| Formula | Symmetry | lab value | Theory | Remark | Net moment [μB per atom] |
|---|---|---|---|---|---|
| LaHS | P63/mmc | - | r2SCAN+rVV10 | - | 0.00 |
| LaMn₂P₂ | I4/mmm | - | r2SCAN | - | 0.00 |
| LaMgTl | P6₃mc | - | PBE | - | 0.00 |
| Co₄Fe₃Ti | P4/mmm | - | r2SCAN | - | 1.90 |
| AuLaO | Pnma | - | r2SCAN+rVV10 | - | 0.00 |
| Sr2FeO4 | I4/mmm | - | r2SCAN | the magnetic order is undecided | 0.54 |
| lead fluorosilicate | R3̄m | - | r2SCAN+rVV10 | - | 0.00 |
| Al₆Fe₄Ga₂Gd | Immm | - | r2SCAN | - | 0.01 |
| N₃Ta₄V₂ | C2/m | - | PBEsol | - | 0.00 |
| AuC₂KN₂ | R3̄m | - | r2SCAN | - | 0.00 |
| NiAs-type chromium antimonide | P6₃/mmc | - | PBE | - | 0.00 |
| L12 titanium trialuminide | Pm3̄m | - | PBE | - | 0.00 |
| Co₄Hf₃Si₄ | Immm | - | r2SCAN | - | 0.17 |
| ordered Mg₀.₂₅Zn₀.₇₅Se | P4̄3m | - | r2SCAN | - | 0.00 |
| Ti3Co20B6 | Fm-3m | Ti3Co20B6 (phase not stated): saturation moment per atom = 0.469 μB (4.2 K, at 1.8 T) | r2SCAN | - | 0.81 |
| FeO2H | P63/mmc | - | r2SCAN+rVV10 | - | 0.00 |
| Cs3Bi | Fm-3m | - | HSE06 | - | 0.00 |
| Au₄IrO₄ | I4/m | - | r2SCAN | - | 0.00 |
| K2AlNbO5 | P-6m2 | - | PBEsol | - | 0.00 |
| Ta2H | P42/mmc | - | r2SCAN | - | 0.00 |
| Lu₂O₆SnSr | P2₁ | - | r2SCAN | - | 0.00 |
| NaPtZn₂ | Fm3̄m | - | r2SCAN | - | 0.00 |
| Cs₃Sb₇ | R3m | - | r2SCAN+rVV10 | - | 0.00 |
| Al₂CN₂Si | P6₃mc | - | r2SCAN | - | 0.00 |
| Te₄Y₂Zn | Fd3̄m | - | HSE06+D3 | - | 0.00 |
| AgNiF3 | R-3c | - | r2SCAN | - | 0.00 |
| Rb2CuTaS4 | Fddd | - | r2SCAN+rVV10 | - | 0.00 |
| HScTe | P6̄m2 | - | r2SCAN | - | 0.00 |
| lithium barium orthosilicate | I4̄2m | - | r2SCAN | - | 0.00 |
| H₃NO₆Sr₂ | P6̄2m | - | PBE | - | 0.00 |
| CoNiO₆Pt₂ | Cmmm | - | r2SCAN+U | - | 0.00 |
| strontium iodide | Pbcn | - | vdW-DF3-opt2 | - | 0.00 |